DFT results

DFT-HSE06 run on Pd4Au3Al in I4/mmm, #139 finished: V/N = 15.7 Å³/atom
SCAN run on FrNa2AsS4 in I-42m, #121, (100) biaxial strain, ε = +0.75% finished: calculated bandgap energy = 2.38 eV
DFT (LDA) run on MgWO4 in I41/a finished: εs = 22.7 [measured: MgWO4 (P2/c): static permittivity = 18 (298 K, eps11 component, 5-500 kHz)]
DFT-HSE06 run on Hf2N2S in Immm, #71 finished: E_f = -1.92 eV/atom
PET-OMAD-S (machine-learned potential) run on CuInS2 (copper indium disulfide) in R3m, #160 finished: Voigt–Reuss–Hill shear modulus = 21.08 GPa, Hill-averaged Young's modulus = 57.20 GPa, total energy with respect to the I-42d structure = 58.88 meV per atom, ν_VRH = 0.357, polycrystalline longitudinal sound velocity = 4.411 km/s, polycrystalline shear wave velocity = 2.081 km/s
DFT (LDA) run on Y3PdAl5 in P-62m, #189 finished: electronic density of states near the Fermi level (within about 0.2 eV) = 0.318 states/eV per atom
DFT (LDA) run on CePdAs in P63/mmc, #194 finished: calculated bandgap energy = 0.00 eV
DFT-r2SCAN run on MoRu3Ge2 in P4/mmm, #123 finished: V/N = 13.9 Å³/atom
SCAN+rVV10 run on CaSn3Se4 in Pm-3m (remark: doubtful) finished: SnSe–CaSe mixing energy (Fm-3m endmembers as reference) = -1.848 meV per atom
DFT-PBEsol run on MoW3O12 in Cm, #8 finished: Γ-point frequency of the computational cell's topmost phonon branch = 1028 cm^-1
DFT-r2SCAN run on V4SiTe8 in F-43m, #216 finished: magnetization M = 0.60 μB/atom
DFT (LDA) run on Cd2Zn3S2Se3 in Imm2 finished: V/N = 22.6 Å³/atom